Simulation summary

| formula | space group | system | method | Eb of one added H atom [eV] | relaxation volume Ω_rel of an interstitial hydrogen atom [Å3] | change in total magnetization of the cell upon insertion of one H atom [μB] |
|---|---|---|---|---|---|---|
| La-U-Pt compound LaUPt2 | Pmmn, orthorhombic | H_i center | r²SCAN | 0.34 | 2.1 | 0.20 |
| TaTi2CN2 | P4/nmm, tetragonal | H_i center | r²SCAN | -2.21 | 4.2 | 0.00 |